compound, system, method, remark, net s spin on the atom (in its PAW sphere) [electrons]
amorphous InGaZnO4 generated with a cooling rate of 3 K/ps, "H atom (neighbours Ga at 1.61 Å (which has 3 O), In at 2.02 Å (4 O); nearest O at 2.40 and 2.51 Å) at an O vacancy with one H 4.1 Å away (charge 0; as H on metal; the missing O was bonded to 1 In, 1 Ga and 1 Zn; the metals nearest to the vacant site are In at 2.2 Å, Zn at 2.3 Å, In at 2.5 Å, Zn at 2.5 Å and Zn at 3.2 Å)", LAK on r2SCAN geometries, a learned potential made the glass; the structure isn't a minimum in HSE06; it may ionize in a larger cell; this form is never the stable one in HSE06, 0.003